| Crystal | Symmetry | System | Theory | Remark | Static dielectric constant κ | experiment |
|---|---|---|---|---|---|---|
| SiCO4 | P1 | - | r2SCAN meta-GGA | - | 4.4 | - |
| K2SnSe3 (potassium tin selenide) | P-1 | -1% biaxial strain in the (001) plane | r2SCAN meta-GGA | - | 7.8 | - |
| BeZn3Se2Te2 | Pmm2 | at 4.5 GPa | DFT (PBEsol) | - | 9.9 | - |
| Li2Ba2ZrS5 (lithium barium zirconium sulfide) | C2/m | - | DFT (PBEsol) | doubtful | 33.6 | - |
| ordered Mg0.5Zn0.5Te | P-4m2 | -2.25% biaxial strain in the (001) plane | r2SCAN+D4 | - | 8.6 | - |
| RbNa2AgO2 (rubidium sodium silver oxide) | Pnnm | - | DFT (PBEsol) | - | 9.5 | - |
| Cs2Pd2PtSe4 (cesium palladium platinum selenide) | Fmmm | - | r2SCAN meta-GGA | - | 9.3 | - |
| ordered InTa0.5Nb0.5O4 | P2 | - | r2SCAN meta-GGA | - | 18.3 | - |
| BiNbO4 | I41/a | - | r2SCAN+D3(BJ)-ATM | - | 42.6 | BiNbO4 (phase not stated): static permittivity 41.5 (ceramic, at 4.8 GHz) |
| YH2S2Cl | P21/m | - | r2SCAN meta-GGA | - | 6.9 | - |
| BaAl2Ge2O8 | P-3 | - | DFT (PBEsol) | - | 8.2 | - |
| CaZnOS (calcium zinc oxysulfide) | P63mc | +0.75% uniaxial strain along [11-20] | DFT (PBEsol) | - | 11.0 | - |
| Zn2SnSe4 | I-4 | at 3 GPa | DFT (PBEsol) | doubtful | 12.4 | - |
| NaIO3 (sodium iodate) | R3m | - | r2SCAN meta-GGA | - | 6.8 | - |
| LiGaS2 (lithium thiogallate) | P-4m2 | - | DFT (PBEsol) | - | 7.9 | - |
| α-tellurium dioxide | - | - | DFT (PBEsol) | - | 26.2 | static permittivity 23.44 (paratellurite, single crystal, 300 K) |
| LiF2H | P63/mmc | - | DFT (PBEsol) | doubtful: two programs disagree under PBEsol | 7.3 | - |
| orthorhombic bismuth metasilicate | Cmc21 | - | r2SCAN meta-GGA | - | 34.6 | static permittivity 30 (orthorhombic) |
| YScAl2N4 (yttrium scandium aluminum nitride) | C2/m | -1.2% biaxial strain in the (010) plane | DFT (PBEsol) | - | 34.1 | - |
| Ga2AlBP4 | Amm2 | -4.5% uniaxial strain along [010] | DFT (PBEsol) | doubtful | 12.2 | - |
| K2H6GeO6 | R-3 | - | DFT (PBEsol) | - | 6.9 | - |
| Ra2TlTaO6 (radium thallium tantalum oxide) | Fm-3m | - | AM05 | - | 38.2 | - |
| ordered Rb0.25K0.5Na0.25Br | P2/m | +3% biaxial strain in the (001) plane | r2SCAN+D3(BJ)-ATM | - | 7.0 | - |
| MgBeZnSe3 (magnesium beryllium zinc selenide) | P3m1 | +2.4% shear strain between [1-100] and [0001] | r2SCAN meta-GGA | - | 8.3 | - |
| CdAl2SeTe3 | P1 | - | DFT (PBEsol) | - | 10.6 | - |
| ordered Cs0.5RbK0.5S | P-4m2 | +2.4% uniaxial strain along [100] | r2SCAN meta-GGA | - | 6.3 | - |
| Be2Cd3STe4 | Imm2 | at 8 GPa | r2SCAN meta-GGA | - | 9.7 | - |
| LiCaBN2 | I-4m2 | - | DFT (PBEsol) | - | 11.1 | - |
| ordered MgTe0.2Se0.8 | Immm | - | r2SCAN meta-GGA | - | 21.4 | - |
| Rb2AuBr (rubidium gold bromide) | P4/mmm | - | DFT (PBEsol) | - | 8.2 | - |
| WTeO6 | R-3 | - | DFT-LDA | - | 33.1 | - |
| ordered ZnSn0.5Si0.5N2 | I-4 | -2% biaxial strain in the (001) plane | r2SCAN+D3(BJ) | - | 10.1 | - |